DFT results

When an O atom (bonded to 4 Zn; 3.01 Å from the defect) at an O vacancy holding one H (charge +1; as H on metal; the missing O was bonded to 4 Zn; nearest metals Zn at 1.8 Å, Zn at 1.9 Å, Zn at 2.6 Å, Zn at 2.7 Å and Zn at 3.1 Å) in a-Ga-Zn-O (cation ratio Ga:Zn = 1:5) is calculated with HSE06 on r²SCAN geometries (remark: such values missed their lab check; a learned potential made the glass), the ¹⁷O quadrupolar coupling constant C_Q is -1.96 MHz.
When an O atom (bonded to 1 Ga and 2 Zn; 3.78 Å from the defect) at an O vacancy holding one H (charge +1; as H on metal; the missing O was bonded to 1 Ga and 3 Zn; nearest metals Ga at 1.8 Å, Zn at 2.0 Å, Zn at 2.3 Å, Zn at 3.1 Å and Ga at 3.4 Å) in amorphous Ga-Zn oxide (Ga:Zn = 1:2) is calculated with HSE06 on r²SCAN geometries (remark: such values missed their lab check; a learned potential made the glass; includes a lasting rearrangement of the glass), the ¹⁷O quadrupolar coupling constant C_Q is 4.61 MHz.
When an O atom (bonded to 2 Ga and 1 Zn; 2.69 Å from the defect) at an O vacancy holding one H (charge -1; as H on metal; the missing O was bonded to 3 Ga; nearest metals Ga at 1.6 Å, Ga at 1.7 Å, Ga at 2.2 Å, Ga at 3.2 Å and Ga at 3.3 Å) in a-Ga-Zn-O (cation ratio Ga:Zn = 5:1) is calculated with r2SCAN (remark: such values missed their lab check; a learned potential made the glass; metals trap two of the electrons), the ¹⁷O quadrupolar coupling constant C_Q is 6.58 MHz and the EFG asymmetry parameter η is 0.49.
We ran LAK on r²SCAN geometries on an O atom (neighbours Zn at 1.89 Å (which has 4 O), Zn at 1.95 Å (5 O), Zn at 2.05 Å (3 O), In at 2.11 Å (4 O); 2.52 Å from the defect) at an O vacancy holding one H (charge +1; as H on metal; the missing O was bonded to 2 In and 2 Zn; nearest metals Zn at 1.9 Å, In at 2.0 Å, Zn at 2.3 Å, In at 2.4 Å and Ga at 3.4 Å) in a-InGaZnO₄ cooled at a rate of 3 × 10¹² K/s (remark: such values missed their lab check; a learned potential made the glass) and found that its ¹⁷O quadrupolar coupling constant C_Q is -3.19 MHz and its EFG asymmetry parameter η is 0.82.
When an O atom (bonded to 3 Ga; 2.85 Å from the defect) at interstitial H (charge +1; as a hydroxyl; nearest metals Ga at 2.3 Å, Ga at 2.3 Å, Ga at 2.5 Å, Ga at 2.5 Å and Ga at 3.1 Å) in amorphous Ga2O3 is calculated with HSE06 on r²SCAN geometries (remark: such values missed their lab check; a learned potential made the glass), the ¹⁷O quadrupolar coupling constant C_Q is -4.30 MHz.
We ran r2SCAN on an O atom (bonded to 1 In, 1 Ga and 1 Zn; 2.82 Å from the defect) at an O vacancy holding one H (charge +1; as H on metal; the missing O was bonded to 4 Zn; nearest metals Zn at 1.9 Å, Zn at 1.9 Å, Zn at 1.9 Å, Zn at 2.2 Å and Ga at 3.4 Å) in amorphous 5:1:6 indium-gallium-zinc oxide (remark: such values missed their lab check; a learned potential made the glass) and found that its ¹⁷O quadrupolar coupling constant C_Q is 4.75 MHz and its EFG asymmetry parameter η is 0.31.
When an O atom (bonded to 2 In and 2 Ga; 3.88 Å from the defect) at an O vacancy (charge 0; the missing O was bonded to 1 In and 2 Ga; nearest metals In at 1.8 Å, Ga at 1.8 Å, Ga at 2.7 Å, Ga at 3.0 Å and In at 3.6 Å) in amorphous In-Ga oxide (In:Ga = 2:1) is calculated with r2SCAN (remark: such values missed their lab check; a learned potential made the glass; the structure isn't a minimum in HSE06; it may ionize in a larger cell), the ¹⁷O quadrupolar coupling constant C_Q is 1.64 MHz and the EFG asymmetry parameter η is 0.60.
When an O atom (bonded to 1 In and 3 Zn; 3.52 Å from the defect) at an O vacancy (charge +2; the missing O was bonded to 1 In and 3 Zn; nearest metals Zn at 2.0 Å, Zn at 2.1 Å, Zn at 2.5 Å, In at 2.8 Å and In at 2.9 Å) in a-In-Zn-O (cation ratio In:Zn = 1:2) is calculated with LAK on r²SCAN geometries (remark: such values missed their lab check; a learned potential made the glass; includes a lasting rearrangement of the glass), the ¹⁷O quadrupolar coupling constant C_Q is -1.65 MHz.
We ran LAK on r²SCAN geometries on an O atom (bonded to 4 In; 2.83 Å from the defect) at interstitial H (charge +1; as a hydroxyl; nearest metals In at 2.6 Å, In at 2.7 Å, In at 2.8 Å, In at 2.9 Å and In at 2.9 Å) in In₂O₃ with an amorphous structure (remark: such values missed their lab check; a learned potential made the glass) and found that its ¹⁷O quadrupolar coupling constant C_Q is -1.00 MHz.
When an O atom (bonded to 2 In and 1 Ga; 3.32 Å from the defect) at an O vacancy holding two H (charge +2; as one H on metal and a hydroxyl; the missing O was bonded to 1 In and 2 Ga; nearest metals Ga at 1.8 Å, In at 2.2 Å, Ga at 2.5 Å, Ga at 3.4 Å and Ga at 3.8 Å) in amorphous In-Ga-Zn oxide (In:Ga:Zn = 2:3:1) is calculated with LAK on r²SCAN geometries (remark: such values missed their lab check; a learned potential made the glass; the sign means little, as η is near 1), the ¹⁷O quadrupolar coupling constant C_Q is 3.31 MHz.
When an O atom (bonded to 3 Ga at 1.81 to 1.91 Å) in a-In-Ga-O (cation ratio In:Ga = 1:5) (non-defective cell, melt-quench realization 6) is calculated with r²SCAN with semicore states (remark: such values missed their lab check; a learned potential made the glass), the ¹⁷O quadrupolar coupling constant C_Q is 4.95 MHz.
We ran HSE06 on r²SCAN geometries on an O atom (bonded to 1 In and 3 Zn; 2.85 Å from the defect) at an O vacancy holding two H (charge 0; as two H on metals; the missing O was bonded to 4 Zn; nearest metals Zn at 1.9 Å, Zn at 1.9 Å, Zn at 2.3 Å, Zn at 2.4 Å and Zn at 3.1 Å) in a-In-Zn-O (cation ratio In:Zn = 1:5) (remark: such values missed their lab check; a learned potential made the glass) and found that its ¹⁷O quadrupolar coupling constant C_Q is 3.15 MHz.
When an O atom (bonded to 4 In; to 3 In without the defect; 3.88 Å from the defect) at an O vacancy (charge +2; the missing O was bonded to 3 In and 1 Zn; nearest metals Zn at 2.1 Å, In at 2.4 Å, In at 2.5 Å, In at 3.0 Å and Zn at 3.7 Å) in a-In-Zn-O (cation ratio In:Zn = 2:1) is calculated with r2SCAN (remark: such values missed their lab check; a learned potential made the glass; includes a lasting rearrangement of the glass; the sign means little, as η is near 1), the ¹⁷O quadrupolar coupling constant C_Q is 1.78 MHz and the EFG asymmetry parameter η is 0.91.
We ran r2SCAN on an O atom (bonded to 2 Ga and 1 Zn; 3.39 Å from the defect) at an O vacancy (charge +2; the missing O was bonded to 2 Ga and 1 Zn; nearest metals Ga at 1.6 Å, Ga at 2.0 Å, Zn at 2.0 Å, Zn at 3.0 Å and Zn at 3.4 Å) in a-Ga-Zn-O (cation ratio Ga:Zn = 1:1) (remark: such values missed their lab check; a learned potential made the glass; includes a lasting rearrangement of the glass; the sign means little, as η is near 1) and found that its ¹⁷O quadrupolar coupling constant C_Q is 4.33 MHz and its EFG asymmetry parameter η is 0.94.
We ran r²SCAN with semicore states on an O atom (bonded to 3 In and 1 Ga at 1.86 to 2.27 Å) in a-In-Ga-O (cation ratio In:Ga = 3:1) (non-defective cell, melt-quench realization 6) (remark: such values missed their lab check; a learned potential made the glass) and found that its ¹⁷O quadrupolar coupling constant C_Q is -1.64 MHz.
We ran LAK on r²SCAN geometries on an O atom (bonded to 2 In and 1 Ga; 2.82 Å from the defect) at interstitial H (charge -1; as H on metal; nearest metals Zn at 1.7 Å, In at 1.8 Å, In at 2.6 Å, In at 3.3 Å and Ga at 3.7 Å) in amorphous 3:2:1 indium-gallium-zinc oxide (remark: such values missed their lab check; a learned potential made the glass; usually not the lowest form at this charge) and found that its ¹⁷O quadrupolar coupling constant C_Q is 4.46 MHz.
When an O atom (bonded to 1 Ga and 3 Zn; 3.12 Å from the defect) at an O vacancy holding two H (charge +2; as one H on metal and a hydroxyl; the missing O was bonded to 4 Zn; nearest metals Zn at 1.8 Å, Zn at 2.1 Å, Zn at 2.7 Å, Zn at 2.9 Å and Ga at 3.5 Å) in amorphous 1:3:6 indium-gallium-zinc oxide is calculated with HSE06 on r²SCAN geometries (remark: such values missed their lab check; a learned potential made the glass), the ¹⁷O quadrupolar coupling constant C_Q is 3.08 MHz.
When an O atom (bonded to 4 In; 3.88 Å from the defect) at interstitial H (charge -1; as a hydroxyl; nearest metals Zn at 2.3 Å, In at 2.4 Å, In at 2.5 Å, In at 3.0 Å and In at 3.2 Å) in amorphous 3:1:1 indium-gallium-zinc oxide is calculated with HSE06 on r²SCAN geometries (remark: such values missed their lab check; a learned potential made the glass; it may ionize in a larger cell; metals trap two of the electrons, and in HSE06 such forms are almost never as stable as charge +1), the ¹⁷O quadrupolar coupling constant C_Q is -2.72 MHz.
When an O atom (bonded to 3 In; 2.68 Å from the defect) at interstitial H (charge -1; as H on metal; nearest metals In at 1.8 Å, In at 1.9 Å, In at 2.1 Å, Zn at 3.1 Å and In at 3.4 Å) in amorphous In-Zn oxide (In:Zn = 5:1) is calculated with r2SCAN (remark: such values missed their lab check; a learned potential made the glass; the structure isn't a minimum in HSE06; usually not the lowest form at this charge), the ¹⁷O quadrupolar coupling constant C_Q is 5.24 MHz and the EFG asymmetry parameter η is 0.58.
We ran HSE06 on r²SCAN geometries on an O atom (bonded to 2 In, 1 Ga and 1 Zn; 2.69 Å from the defect) at an O vacancy holding one H (charge -1; as H on metal; the missing O was bonded to 1 In, 1 Ga and 1 Zn; nearest metals In at 1.6 Å, Zn at 1.9 Å, Ga at 2.1 Å, Ga at 3.1 Å and Ga at 3.3 Å) in amorphous 1:2:1 indium-gallium-zinc oxide (remark: such values missed their lab check; a learned potential made the glass; it may ionize in a larger cell; metals trap two of the electrons, and in HSE06 such forms are almost never as stable as charge +1; includes a lasting rearrangement of the glass) and found that its ¹⁷O quadrupolar coupling constant C_Q is 5.33 MHz.
When an O atom (bonded to 3 In and 1 Ga; 3.14 Å from the defect) at an O vacancy holding two H (charge +2; as one H on metal and a hydroxyl; the missing O was bonded to 2 Ga; nearest metals Ga at 1.8 Å, Ga at 2.0 Å, Ga at 2.7 Å, In at 3.3 Å and In at 3.5 Å) in a-In-Ga-O (cation ratio In:Ga = 1:2) is calculated with LAK on r²SCAN geometries (remark: such values missed their lab check; a learned potential made the glass), the ¹⁷O quadrupolar coupling constant C_Q is 1.27 MHz.
When an O atom (bonded to 1 In and 2 Ga; 3.20 Å from the defect) at interstitial H (charge +1; as a hydroxyl; nearest metals Ga at 2.4 Å, Ga at 2.7 Å, In at 2.8 Å, In at 2.8 Å and In at 2.8 Å) in amorphous In-Ga oxide (In:Ga = 1:1) is calculated with LAK on r²SCAN geometries (remark: such values missed their lab check; a learned potential made the glass), the ¹⁷O quadrupolar coupling constant C_Q is 5.03 MHz.
We ran LAK on r²SCAN geometries on an O atom (bonded to 4 In at 2.15 to 2.28 Å) in amorphous 2:1:3 indium-gallium-zinc oxide (non-defective cell, melt-quench realization 3) (remark: such values missed their lab check; a learned potential made the glass) and found that its ¹⁷O quadrupolar coupling constant C_Q is 0.87 MHz.
We ran r²SCAN with semicore states on an O atom (bonded to 4 In at 2.09 to 2.35 Å) in amorphous 10:1:1 indium-gallium-zinc oxide (non-defective cell, melt-quench realization 5) (remark: such values missed their lab check; a learned potential made the glass) and found that its ¹⁷O quadrupolar coupling constant C_Q is 2.86 MHz.
We ran LAK on r²SCAN geometries on an O atom (bonded to 3 In and 1 Zn; 3.37 Å from the defect) at an O vacancy (charge +2; the missing O was bonded to 2 In, 1 Ga and 1 Zn; nearest metals In at 1.9 Å, Ga at 2.0 Å, In at 2.6 Å, In at 2.9 Å and Zn at 3.2 Å) in amorphous 3:1:2 indium-gallium-zinc oxide (remark: such values missed their lab check; a learned potential made the glass; includes a lasting rearrangement of the glass) and found that its ¹⁷O quadrupolar coupling constant C_Q is 2.18 MHz.
When an O atom (bonded to 1 Ga and 3 Zn; to 1 Ga and 2 Zn without the defect; 3.11 Å from the defect) at an O vacancy (charge +2; the missing O was bonded to 1 In, 1 Ga and 1 Zn; nearest metals Ga at 2.0 Å, Zn at 2.3 Å, In at 2.8 Å, Ga at 3.1 Å and Zn at 3.1 Å) in amorphous 1:4:1 indium-gallium-zinc oxide is calculated with HSE06 on r²SCAN geometries (remark: such values missed their lab check; a learned potential made the glass; includes a lasting rearrangement of the glass), the ¹⁷O quadrupolar coupling constant C_Q is -2.61 MHz.
We ran HSE06 on r²SCAN geometries on an O atom (bonded to 1 In and 3 Zn; 3.63 Å from the defect) at interstitial H (charge +1; as a hydroxyl; nearest metals Zn at 2.3 Å, Zn at 2.4 Å, Zn at 2.5 Å, Zn at 2.8 Å and In at 3.3 Å) in a-In-Zn-O (cation ratio In:Zn = 1:3) (remark: such values missed their lab check; a learned potential made the glass; includes a lasting rearrangement of the glass) and found that its ¹⁷O quadrupolar coupling constant C_Q is -1.21 MHz.
When an O atom (bonded to 2 Ga and 1 Zn; 3.02 Å from the defect) at an O vacancy (charge 0; the missing O was bonded to 2 Ga and 1 Zn; nearest metals Zn at 1.3 Å, Ga at 1.6 Å, Ga at 2.8 Å, Ga at 3.2 Å and Ga at 3.5 Å) in a-Ga-Zn-O (cation ratio Ga:Zn = 2:1) is calculated with r2SCAN (remark: such values missed their lab check; a learned potential made the glass; includes a lasting rearrangement of the glass), the ¹⁷O quadrupolar coupling constant C_Q is 3.99 MHz and the EFG asymmetry parameter η is 0.42.
We ran r²SCAN with semicore states on an O atom (bonded to 2 In and 2 Zn at 1.97 to 2.24 Å) in amorphous In-Zn oxide (In:Zn = 1:1) (defect-free, quenched sample 6) (remark: such values missed their lab check; a learned potential made the glass) and found that its ¹⁷O quadrupolar coupling constant C_Q is 3.25 MHz.